Computed values

[LAK on r²SCAN geometries] low-density non-crystalline InGaZnO4 (mass density 5.24 g/cm³), O atom (bonded to 2 In and 1 Zn; 3.21 Å from the defect) at interstitial H (charge +1; as a hydroxyl; nearest metals Zn at 2.7 Å, Zn at 2.7 Å, Zn at 2.7 Å, Zn at 3.5 Å and In at 3.8 Å) (remark: such values missed their lab check; a learned potential made the glass; the sign means little, as η is near 1): ¹⁷O quadrupole coupling constant (C_Q) = -4.18 MHz